an isolated pair of neutral Nb atoms, lowest electronic state found, head-on collision, by centre-of-mass energy by scalar-relativistic CCSD(T) (remark: not checked against measurements) → turning-point distance for a collision energy of 1 eV 1.627 angstrom, turning-point distance for a collision energy of 3 eV 1.582 angstrom, turning-point distance for a collision energy of 10 eV 1.483 angstrom, turning-point distance for a collision energy of 30 eV 1.333 angstrom, turning-point distance for a collision energy of 100 eV 1.117 angstrom, turning-point distance for a collision energy of 300 eV 0.904 angstrom
H2O2 on an initially clean (10-10) surface of AlN, coverage 1.08 per nm², reacted: split into O2 (on Al) and 2 × H (on N), 2 O-H bonds opened by ωB97M-V//r2SCAN+rVV10 (remark: not checked against measurements; other products may be lower) → E_ads for reactive adsorption from the gas phase (negative if exothermic) -4.32 eV
non-crystalline InGaZnO4 formed by cooling at 3 kelvin per picosecond, O atom (bonded to 2 In and 1 Zn; 2.00 Å from the defect) at interstitial H (charge -1; as a hydroxyl; nearest metals Ga at 2.4 Å, In at 2.4 Å, Zn at 2.4 Å, In at 2.7 Å and Ga at 3.4 Å) by r²SCAN (remark: such values missed their lab check; a learned potential made the glass; metals trap two of the electrons, and in HSE06 such forms are almost never as stable as charge +1; includes a lasting rearrangement of the glass) → nuclear quadrupole coupling constant C_Q of ¹⁷O 5.37 MHz, EFG tensor asymmetry 0.63
gas-phase reaction VF4 + H2O → VF3(OH) + HF by transition-state theory on r2SCAN-D4//PBE0-D3(BJ) (remark: not checked against measurements; the saddle lies below the separated products; the barrier from the reactants' complex may be much higher) → log10 of the pseudo-first-order rate coefficient (s⁻¹) at 200 °C under 100 Pa of the co-reactant 1.2, log10 of the pseudo-first-order rate coefficient (s⁻¹) at 300 °C under 100 Pa of the co-reactant 1.5, log10 of the pseudo-first-order rate coefficient (s⁻¹) at 400 °C under 100 Pa of the co-reactant 1.7
gas-phase dissociative electron attachment e⁻ + NsBu2 → CH3CH2CH(CH3)N + CH3CHCH2CH3⁻, parent molecule: di-sec-butylaminyl radical by B2GP-PLYP-D3(BJ)//ωB97X-D3(BJ) (remark: not checked against measurements) → thermochemical threshold at 0 K 3.33 eV
adsorbed cyclo-C(CCH)CHCH(O)CHCHCH on the (111) surface of molybdenum by rev-vdW-DF2 (remark: this method missed its lab check) → formation energy relative to CH4(g), H2O(g) and H2(g) 6.48 eV
product complex of the gas-phase protolysis Rh(CH2CHCH2)3 + CH3CH(CH3)OH → Rh(CH3CH(CH3)O)(CH2CHCH2)2 + CH3CHCH2, 2S+1 = 1 by ωB97X-D3(BJ) → r(Rh–C) of the scissile bond 2.47 angstrom, Rh-C Mayer bond order (bond broken by the reaction) 0.60, r(H–O) of the scissile bond 2.22 angstrom, H-O Mayer bond order (bond broken by the reaction) 0.00, d(Rh–O) for the bond formed by the reaction 2.08 angstrom, Mayer bond order for the rhodium–oxygen bond established in the course of the reaction 0.54
Nb (Im-3m), Cu on Nb's site next to a vacancy of Nb, in the lowest form on its migration path by r²SCAN (remark: the same calculation in PBEsol missed its lab check) → relaxation volume -14.0 Å3
low quartz (O2Si), nearest-neighbor P_Si–V_O pair, ground-state structure at each charge state q by r²SCAN (remark: not checked against measurements) → relaxation volume in charge state +1 with the Fermi level at the valence band maximum -19.9 Å3, relaxation volume at charge +1, Fermi level at the bottom of the conduction band -5.0 Å3, ∂E^f/∂ε_biax, (001) plane, tensile ε > 0, q = +1, E_F = VBM 82 meV/%, strain derivative of the defect formation energy for uniaxial stress along [100] (tensile strain positive), charge state +1, E_F at the VBM, minimum over defect orientations 14 meV/%, max. dE_f/dε over orientations (uniaxial stress ∥ [100], tensile ε > 0, q = +1, E_F = E_VBM) 69 meV/%
sinoite (N2OSi2), nearest-neighbor H_i–H_i pair, charge 0, Cs symmetry, local vibrational mode: the only one, mainly a stretch of H-H by HSE06 at r2SCAN's lattice → harmonic vibrational frequency 4494 cm⁻¹
amorphous indium gallium zinc oxide with an atomic ratio of In:Ga:Zn = 2:1:1, O atom (bonded to 2 In and 1 Ga; 4.00 Å from the defect) at an O vacancy (charge 0; the missing O was bonded to 1 In, 1 Ga and 1 Zn; nearest metals Ga at 1.5 Å, In at 1.7 Å, Zn at 2.0 Å, Ga at 3.1 Å and Zn at 3.5 Å) by HSE06 on r2SCAN geometries (remark: such values missed their lab check; a learned potential made the glass) → nuclear quadrupole coupling constant C_Q of ¹⁷O 5.41 MHz
gaseous GaMe, name: methylgallium by ωB97M-V without VV10//ωB97X-D3(BJ) (remark: not checked against measurements) → electronic contribution to the mean static polarizability 8.10 Å3